First-principles data

## Ti2ZrMoSe7Te in Pm
r2SCAN+rVV10 results
remark: doubtful: the cell and its end members may not have kept one structure
excess enthalpy over a mechanical mixture of Pm Ti2Zr2Se7Te and Pm Ti2Mo2Se7Te: 36.23 meV/atom